Calculated properties

a substrate-free HfO2 film with a thickness of 8 cation layers, cut parallel to the (011) plane of the polar Pca21 crystal (c-axis polarization, per 37 Å² cell: 1 extra OH⁻ on the positive side, 1 extra H⁺ on the negative side) was studied in r²SCAN+rVV10 (remark: not checked against measurements), where its surface energy (mean of both faces, relative to the crystal and free H2O at 0 K) equals 1.5 J/m², its energy relative to the bulk monoclinic (P21/c) phase and free H2O at 0 K equals 471.8 meV per cation and its energy of the crystal that it was cut from relative to the bulk monoclinic (P21/c) phase equals 44.8 meV per cation.

Within LDA on r²SCAN+rVV10 geometries, a free-standing (-111) film of 5 cation layers cut from monoclinic (P21/c) ZrO2 (with 4 HF taken up on each face per 44 Å² cell) (remark: not checked against measurements) is found to have a surface energy (mean of both faces, relative to the crystal and free HF at 0 K) of -1.3 J/m², an energy relative to the bulk monoclinic (P21/c) phase and free HF at 0 K of -357.6 meV per cation and an energy change from the bare film (per HF taken up, negative if favorable) of -1.790 eV.

Within HSE06 on r²SCAN+rVV10 geometries, a free-standing (100) film of 6 cation layers cut from antipolar orthorhombic (Pbca) Hf0.5Zr0.5O2 (indexed on a 10.0 × 5.2 × 5.1 Å cell, Hf and Zr in alternate planes, in-plane lattice relaxed, with areas as cut, bare) (remark: not checked against measurements) is found to have a surface energy (mean of both faces) of 1.8 J/m², an energy relative to the bulk monoclinic (P21/c) phase of 558.4 meV per cation, an energy of the crystal that it was cut from relative to the bulk monoclinic (P21/c) phase of 55.4 meV per cation and a magnitude of the difference between its faces' vacuum levels of 0.00 eV.